Within r2SCANh, monoclinic AlGaInScN4 (space group Pm) (remark: doubtful: it includes the strain energy of another functional's geometry) is found to have an alloy formation enthalpy from the Pm parent compounds ScIn2AlN4 and ScGa2AlN4 of 40.55 meV atom⁻¹.